{"compound": "w-aluminium nitride", "system": "Ca atom occupying an Al lattice site, overall spin moment 2 μB when the defect charge is +1, 1 μB when it is 0", "method": "HISS", "remark": "such values missed their lab check", "Franck–Condon relaxation energy in charge state +1 after a vertical transition from charge state 0 [eV]": 0.89, "Huang-Rhys parameter for charge state +1, from the relaxed geometry of charge state 0": 15, "effective phonon energy ħΩ in charge state +1, along the +1/0 configuration coordinate [meV]": 51, "Franck–Condon relaxation energy in charge state 0 after a vertical transition from charge state +1 [eV]": 0.93, "Huang-Rhys parameter for charge state 0, from the relaxed geometry of charge state +1": 15, "effective phonon energy ħΩ in charge state 0, along the +1/0 configuration coordinate [meV]": 55}
{"compound": "hexagonal La2O3", "space_group": "P-3m1", "system": "Al on La's site, net spin 0 μB at charge 0 and 1 μB at charge -1", "method": "DD-r2SCAN", "remark": "depends on the cell's size; from an extrapolated curve; such values missed their lab check", "Franck–Condon relaxation energy in charge state -1 after a vertical transition from charge state 0 [eV]": 0.97, "Huang-Rhys parameter for charge state -1, from the relaxed geometry of charge state 0": 29}
{"compound": "monoclinic InGaZnO₄ (indium gallium zinc oxide)", "space_group": "P2/m", "system": "H at an interstitial site adjacent to a W atom occupying an In lattice site, cation-ordered model, 6-fold O-coordinated In site, mean neighbour distance 2.19 Å, spin moment 1 μB at charge +3 and 2 μB at charge +2", "method": "DFT-r2SCAN", "remark": "the pair isn't bound at some charges; such values missed their lab check", "Franck–Condon relaxation energy in charge state +3 after a vertical transition from charge state +2 [eV]": 0.81, "Huang-Rhys parameter for charge state +3, from the relaxed geometry of charge state +2": 18, "effective phonon energy ħΩ in charge state +3, along the +3/+2 configuration coordinate [meV]": 38, "effective phonon energy ħΩ in charge state +2, along the +3/+2 configuration coordinate [meV]": 35, "emission FWHM at 0 K for hole capture in charge state +2 [eV]": 0.46}
{"compound": "quartz (silicon(IV) oxide)", "space_group": "P3₂21", "system": "Fe atom occupying a Si lattice site, M_tot = 4 μ_B at q = 0, M_tot = 5 μ_B at q = -1, metastable state at q = -1", "method": "DFT-r2SCAN", "remark": "such values missed their lab check", "Franck–Condon relaxation energy in charge state 0 after a vertical transition from charge state -1 [eV]": 1.09, "Huang-Rhys parameter for charge state 0, from the relaxed geometry of charge state -1": 29, "effective phonon energy ħΩ in charge state 0, along the 0/-1 configuration coordinate [meV]": 29, "Franck–Condon relaxation energy in charge state -1 after a vertical transition from charge state 0 [eV]": 1.26, "Huang-Rhys parameter for charge state -1, from the relaxed geometry of charge state 0": 32, "effective phonon energy ħΩ in charge state -1, along the 0/-1 configuration coordinate [meV]": 32}
{"compound": "diamond cubic elemental silicon", "system": "vanadium substitutional, overall spin moment 1 μB when the defect charge is 0, 2 μB when it is -1", "method": "DFT-r2SCAN", "remark": "the spin is unsure; such values missed their lab check", "Franck–Condon relaxation energy in charge state 0 after a vertical transition from charge state -1 [eV]": 0.03, "Huang-Rhys parameter for charge state 0, from the relaxed geometry of charge state -1": 1.2, "effective phonon energy ħΩ in charge state 0, along the 0/-1 configuration coordinate [meV]": 26, "Franck–Condon relaxation energy in charge state -1 after a vertical transition from charge state 0 [eV]": 0.03, "Huang-Rhys parameter for charge state -1, from the relaxed geometry of charge state 0": 1.2, "effective phonon energy ħΩ in charge state -1, along the 0/-1 configuration coordinate [meV]": 26}
{"compound": "monoclinic hafnium(IV) oxide", "space_group": "P2₁/c", "system": "Zr atom occupying a Hf lattice site, overall spin moment 0 μB when the defect charge is 0, 1 μB when it is -1", "method": "HISS", "remark": "from an extrapolated curve; such values missed their lab check", "Franck–Condon relaxation energy in charge state -1 after a vertical transition from charge state 0 [eV]": 0.78, "Huang-Rhys parameter for charge state -1, from the relaxed geometry of charge state 0": 15}
{"compound": "4H-carborundum", "system": "Ni atom occupying a Si lattice site, Si(h) site, total magnetization 3 μ_B (q = -1) and 2 μ_B (q = -2)", "method": "HISS", "remark": "such values missed their lab check", "Franck–Condon relaxation energy in charge state -1 after a vertical transition from charge state -2 [eV]": 0.33, "Huang-Rhys parameter for charge state -1, from the relaxed geometry of charge state -2": 4.3, "effective phonon energy ħΩ in charge state -1, along the -1/-2 configuration coordinate [meV]": 69, "Franck–Condon relaxation energy in charge state -2 after a vertical transition from charge state -1 [eV]": 0.34, "Huang-Rhys parameter for charge state -2, from the relaxed geometry of charge state -1": 4.3, "effective phonon energy ħΩ in charge state -2, along the -1/-2 configuration coordinate [meV]": 70}
{"compound": "c-diindium trioxide", "system": "H at an interstitial site adjacent to an O monovacancy, overall spin moment 0 μB when the defect charge is +3, 1 μB when it is +2", "method": "HISS", "remark": "one charge is never the lowest (negative U); the pair isn't bound at some charges; from an extrapolated curve; such values missed their lab check", "Franck–Condon relaxation energy in charge state +2 after a vertical transition from charge state +3 [eV]": 0.56, "Huang-Rhys parameter for charge state +2, from the relaxed geometry of charge state +3": 19}
{"compound": "α-aluminum(III) oxide", "space_group": "R3̄c", "system": "Ru atom occupying an Al lattice site, overall spin moment 0 μB when the defect charge is -1, 1 μB when it is -2", "method": "DFT-HSE06", "remark": "one charge is never the lowest (negative U); from an extrapolated curve; such values missed their lab check", "Franck–Condon relaxation energy in charge state -2 after a vertical transition from charge state -1 [eV]": 1.68, "Huang-Rhys parameter for charge state -2, from the relaxed geometry of charge state -1": 26}
{"compound": "zincblende GeSi", "system": "Si monovacancy adjacent to a Ga atom occupying a Si lattice site, chemically ordered alloy, total spin moment of 0 μ_B in the -1 charge state and 1 μ_B in the -2 charge state", "method": "DFT-HSE06", "remark": "the same atoms are lower as another defect; the spin is unsure; the pair isn't bound at some charges; such values missed their lab check", "Franck–Condon relaxation energy in charge state -1 after a vertical transition from charge state -2 [eV]": 0.11, "Huang-Rhys parameter for charge state -1, from the relaxed geometry of charge state -2": 8.8, "effective phonon energy ħΩ in charge state -1, along the -1/-2 configuration coordinate [meV]": 12, "Franck–Condon relaxation energy in charge state -2 after a vertical transition from charge state -1 [eV]": 0.13, "Huang-Rhys parameter for charge state -2, from the relaxed geometry of charge state -1": 9.8, "effective phonon energy ħΩ in charge state -2, along the -1/-2 configuration coordinate [meV]": 13}
{"compound": "β-Si3N4", "space_group": "P63/m", "system": "Os on Si's site, net spin 1 μB at charge -5 and 0 μB at charge -6", "method": "HISS", "remark": "an unsure charge correction; such values missed their lab check", "Franck–Condon relaxation energy in charge state -5 after a vertical transition from charge state -6 [eV]": 0.68, "Huang-Rhys parameter for charge state -5, from the relaxed geometry of charge state -6": 10, "effective phonon energy ħΩ in charge state -5, along the -5/-6 configuration coordinate [meV]": 53, "Franck–Condon relaxation energy in charge state -6 after a vertical transition from charge state -5 [eV]": 0.67, "Huang-Rhys parameter for charge state -6, from the relaxed geometry of charge state -5": 10, "effective phonon energy ħΩ in charge state -6, along the -5/-6 configuration coordinate [meV]": 54}
{"compound": "wurtzite zinc monoxide", "system": "Rh atom occupying a Zn lattice site, overall spin moment 2 μB when the defect charge is +1, 3 μB when it is 0", "method": "DD-r2SCAN", "remark": "a lower electronic state was found; such values missed their lab check", "Franck–Condon relaxation energy in charge state +1 after a vertical transition from charge state 0 [eV]": 1.26, "Franck–Condon relaxation energy in charge state 0 after a vertical transition from charge state +1 [eV]": 2.23}
{"compound": "wurtzite gallium mononitride", "space_group": "P6₃mc", "system": "Ga monovacancy adjacent to a Sc atom occupying a Ga lattice site, overall spin moment 1 μB when the defect charge is -2, 0 μB when it is -3", "method": "HISS", "remark": "such values missed their lab check", "Franck–Condon relaxation energy in charge state -2 after a vertical transition from charge state -3 [eV]": 0.70, "Huang-Rhys parameter for charge state -2, from the relaxed geometry of charge state -3": 16, "effective phonon energy ħΩ in charge state -2, along the -2/-3 configuration coordinate [meV]": 39, "Franck–Condon relaxation energy in charge state -3 after a vertical transition from charge state -2 [eV]": 0.74, "Huang-Rhys parameter for charge state -3, from the relaxed geometry of charge state -2": 16, "effective phonon energy ħΩ in charge state -3, along the -2/-3 configuration coordinate [meV]": 43}
{"compound": "monoclinic zirconium(IV) oxide", "system": "Os atom occupying a Zr lattice site, overall spin moment 2 μB when the defect charge is 0, 1 μB when it is -1", "method": "DFT-HSE06", "remark": "such values missed their lab check", "Franck–Condon relaxation energy in charge state 0 after a vertical transition from charge state -1 [eV]": 0.84, "Huang-Rhys parameter for charge state 0, from the relaxed geometry of charge state -1": 15, "effective phonon energy ħΩ in charge state 0, along the 0/-1 configuration coordinate [meV]": 48, "Franck–Condon relaxation energy in charge state -1 after a vertical transition from charge state 0 [eV]": 0.84, "Huang-Rhys parameter for charge state -1, from the relaxed geometry of charge state 0": 15, "effective phonon energy ħΩ in charge state -1, along the 0/-1 configuration coordinate [meV]": 46}
{"compound": "zinc-blende GaAs", "space_group": "F-43m", "system": "Hf on Ga's site, net spin 0 μB at charge +1 and 1 μB at charge 0", "method": "HISS", "remark": "such values missed their lab check", "Franck–Condon relaxation energy in charge state +1 after a vertical transition from charge state 0 [eV]": 0.09, "Huang-Rhys parameter for charge state +1, from the relaxed geometry of charge state 0": 4.2, "effective phonon energy ħΩ in charge state +1, along the +1/0 configuration coordinate [meV]": 19, "Franck–Condon relaxation energy in charge state 0 after a vertical transition from charge state +1 [eV]": 0.09, "Huang-Rhys parameter for charge state 0, from the relaxed geometry of charge state +1": 4.1, "effective phonon energy ħΩ in charge state 0, along the +1/0 configuration coordinate [meV]": 20}
{"compound": "monoclinic HfZrO₄ (hafnium zirconate)", "space_group": "Pc", "system": "Pt atom occupying a Hf lattice site, M_tot = 0 μ_B at q = -2, M_tot = 1 μ_B at q = -3, metastable state at q = -2", "method": "DD-r2SCAN", "remark": "it has rearranged away from the named sites; one charge is never the lowest (negative U); such values missed their lab check", "Franck–Condon relaxation energy in charge state -2 after a vertical transition from charge state -3 [eV]": 1.82, "Huang-Rhys parameter for charge state -2, from the relaxed geometry of charge state -3": 42, "effective phonon energy ħΩ in charge state -2, along the -2/-3 configuration coordinate [meV]": 39, "Franck–Condon relaxation energy in charge state -3 after a vertical transition from charge state -2 [eV]": 1.78, "Huang-Rhys parameter for charge state -3, from the relaxed geometry of charge state -2": 59, "effective phonon energy ħΩ in charge state -3, along the -2/-3 configuration coordinate [meV]": 27}
{"compound": "beta-gallium sesquioxide", "system": "native Ga interstitial, overall spin moment 0 μB when the defect charge is +3, 1 μB when it is +2", "method": "DFT-r2SCAN", "remark": "one charge is never the lowest (negative U); such values missed their lab check", "Franck–Condon relaxation energy in charge state +3 after a vertical transition from charge state +2 [eV]": 1.40, "Huang-Rhys parameter for charge state +3, from the relaxed geometry of charge state +2": 37, "effective phonon energy ħΩ in charge state +3, along the +3/+2 configuration coordinate [meV]": 33, "effective phonon energy ħΩ in charge state +2, along the +3/+2 configuration coordinate [meV]": 29}